Al1 Mg6 Zn5 in Cmmm, no. 65
functional: r2SCAN
Fermi-level DOS projected onto Zn 3d orbitals (per eV per Zn atom): 0.005
Fermi-level DOS projected onto Al 3p orbitals (per eV per Al atom): 0.46

Ga5 O14 Ti1 Y3 in P321, no. 150
functional: r2SCAN
minimum Ga–O interatomic distance: 1.80 Å
minimum Ti–O interatomic distance: 1.97 Å
minimum Y–O interatomic distance: 2.26 Å

Cu3 Ga4 Y2 Zn1 in P-4m2, no. 115
functional: r2SCAN
C_abs/V of a small sphere in water (400–700 nm): 22 μm²/μm³
C_abs/V of a small sphere in water (700–1350 nm): 5.1 μm²/μm³

As1 Bi2 Y3 in I4/mmm, no. 139
functional: r²SCAN+rVV10
perceptual lightness L*: 69
a*: 0.00
CIELAB yellow-blue coordinate b*: 1
C*: 1